Calculated properties

Crystal	Space group	Method	Remark	Result	experimental value
rhombohedral Rh9LaBa2	R-3m, No. 166	DFT (r2SCAN)	-	Ba 5d partial density of states at the Fermi level per eV per Ba atom 0.20; La 5d partial density of states at the Fermi level per eV per La atom 0.30; La 4f partial density of states at the Fermi level per eV per La atom 0.062; Rh 4d partial density of states at the Fermi level per eV per Rh atom 1.02	-
YZr4O9	P1	DFT (r2SCAN)	-	single-crystal elastic constant C45 -1.5 GPa; single-crystal elastic constant C46 9.3 GPa; single-crystal elastic constant C56 -8.5 GPa	-
orthorhombic Ta3Zr	Cmmm, No. 65	DFT (r2SCAN)	-	ρλ product along the least favorable axis 9.22 ×10⁻¹⁶ Ω m²	-
orthorhombic HoTeO3Cl	Pnma, No. 62	DFT (r2SCAN)	-	electron effective mass m* 2.10 m_0	-
orthorhombic SnCdSBr2	Cmcm, No. 63	r²SCAN+rVV10	-	ΔH_f -0.84 eV/atom	-
orthorhombic VSb2	Fddd, No. 70	DFT (r2SCAN)	-	average Bader volume per V atom 12.1 Å3; average Bader volume per Sb atom 25.2 Å3	-
monoclinic Pd4HfSc	C2/m, No. 12	DFT (r2SCAN)	-	electronic DOS at the Fermi energy 0.58 per eV per atom	-
monoclinic HoLa2Na3Se6	C2/m, No. 12	r²SCAN+rVV10	4f levels left out	distance to the convex hull 8 meV atom⁻¹; ρ 5.06 g/cm3	-
tetragonal Ga10MnLa2	I4/mmm, No. 139	DFT (r2SCAN)	-	average partial charge on lanthanum by Bader partitioning 1.44 e; average partial charge on manganese by Bader partitioning 0.17 e; average partial charge on gallium by Bader partitioning -0.31 e	-
hexagonal Ir3Y7	P6_3mc, No. 186	DFT (r2SCAN)	-	volume per atom 26.1 Å³ per atom	-
monoclinic C12H16CuN4O4	P2_1/c, No. 14	r²SCAN+rVV10	-	compression modulus 19 GPa	-
rhombohedral ZnTi2C	R-3m, No. 166	DFT (r2SCAN)	-	ΔH_f -0.65 eV/atom	-
tetragonal Zn3As2	P4_2/nmc, No. 137	DFT (r2SCAN)	-	electron effective mass for density of states calculations 0.14 m_0; effective conduction band density of states (300 K) 1.3e+18 cm⁻³; splitting between the lowest and second-lowest conduction bands 0.29 eV; hole effective mass m_p* 0.39 m_0; hole DOS mass m_dh 1.3 m_0; N_V (300 K) 3.8e+19 cm⁻³	Zn3As2 (tetragonal): hole mass 0.65 m_e
trigonal Pt6SrB4	P-3m1, No. 164	DFT (r2SCAN)	-	interband imaginary permittivity ε″ at 0.5 eV 24; interband imaginary permittivity ε″ at 0.75 eV 12; interband imaginary permittivity ε″ at 1 eV 11; interband imaginary permittivity ε″ at 1.25 eV 13; interband imaginary permittivity ε″ at 1.5 eV 15; interband imaginary permittivity ε″ at 2 eV 17	-
monoclinic C6H5AgN2O2S	P2_1/c, No. 14	r²SCAN+rVV10	-	average Bader volume per Ag atom 19.9 Å3; average Bader volume per C atom 7.9 Å3; average Bader volume per O atom 15.4 Å3; average Bader volume per N atom 14.1 Å3; average Bader volume per H atom 5.5 Å3; average Bader volume per S atom 18.9 Å3	-
hexagonal Al2Ni3Sc	P6/mmm, No. 191	DFT (r2SCAN)	-	reflectance at 450 nm 40 %; reflectance at 550 nm 53 %; reflectance at 633 nm 57 %; reflectance at 650 nm 59 %	-
tetragonal In2Pd2Ca	P4/nmm, No. 129	DFT (r2SCAN)	-	electric field gradient V_zz at Ca 0.11 ×10²¹ V/m²; Ca quadrupolar asymmetry parameter η_Q 0.00; absolute value of the nuclear quadrupole coupling constant of calcium 0.106 MHz; max. NQR freq. (Ca) 0.023 MHz	-
tetragonal AlZrRh2	I4/mmm, No. 139	DFT (r2SCAN)	-	compression modulus 196 GPa	-
triclinic SiOCl2	P-1, No. 2	r²SCAN+rVV10	-	average partial charge on silicon by Bader partitioning 3.20 e; average partial charge on oxygen by Bader partitioning -1.68 e; average partial charge on chlorine by Bader partitioning -0.76 e	-
orthorhombic In2NiMg8	Immm, No. 71	DFT (r2SCAN)	-	single-crystal elastic constant C11 89.6 GPa; single-crystal elastic constant C12 35.3 GPa; single-crystal elastic constant C13 22.0 GPa; single-crystal elastic constant C22 67.8 GPa; single-crystal elastic constant C23 37.2 GPa; single-crystal elastic constant C33 78.9 GPa	-
monoclinic AgYCa2Se4	P2/m, No. 10	r²SCAN+rVV10	-	effective hole mass parallel to b 0.34 m_0; hole effective mass along [101] 0.78 m_0; hole effective mass along [10−1] 5.4 m_0	-
trigonal V3Br7Cl	P3m1, No. 156	hybrid DFT (HSE06)	-	calculated electronic band gap 0.89 eV	-
tetragonal CdKRbF4	I4mm, No. 107	r²SCAN shifted to the HSE06 gap	-	refractive index perpendicular to the c axis at 589 nm 1.45; RI at 589 nm (along c) 1.46	-
cubic TiZrCaSrO6	F-43m, No. 216	hybrid DFT (HSE06)	-	calculated direct band gap 4.02 eV; calculated energy gap including spin-orbit interaction 4.00 eV	-
monoclinic RhSeBr	P2_1/m, No. 11	r²SCAN+rVV10	-	electron effective mass m* 0.47 m_0	-
rhombohedral PtMgLa2O6	R-3, No. 148	r²SCAN shifted to the HSE06 gap	-	threshold energy for direct absorption of 1 per micrometer 4.32 eV; calculated absorption edge offset above E_g 0.32 eV; threshold energy for direct absorption of 10 per micrometer 4.57 eV; coefficient of direct absorption for 589 nm light 0.00 per μm; maximum theoretical PV efficiency for a 0.5-micrometer-thick absorber (direct absorption only) 0.0 %	-
CrTiAsO6	P-31c	r²SCAN+U	-	mean local plus induced spin moment per Cr atom 3 μ_B	-
cubic In2Sc6B	Fm-3m, No. 225	DFT (r2SCAN)	-	number of interstitial electrons per formula unit 0.63	-
tetragonal AgIrY2	P4/mmm, No. 123	DFT (r2SCAN)	-	number of electrons in occupied 4d states per Y atom 2.1; DOS-weighted average of E − E_F over occupied Y 4d states -2.50 eV; number of electrons in occupied 5d states per Ir atom 8.1; DOS-weighted average of E − E_F over occupied Ir 5d states -2.62 eV; number of electrons in occupied 4d states per Ag atom 9.7; DOS-weighted average of E − E_F over occupied Ag 4d states -5.27 eV	-
cubic PtRhHfSc	F-43m, No. 216	DFT (r2SCAN)	-	interband imaginary permittivity ε″ at 3 eV 6.7; interband imaginary permittivity ε″ at 5 eV 13	-
orthorhombic Ni4LaGe	Cmmm, No. 65	DFT (r2SCAN)	-	calculated electronic band gap 0.00 eV	-
tetragonal NH4BC4N4	I4_1/a, No. 88	r²SCAN+rVV10	-	average Bader volume per C atom 11.3 Å3; average Bader volume per H atom 2.7 Å3; average Bader volume per B atom 1.9 Å3; average Bader volume per N atom 20.5 Å3	-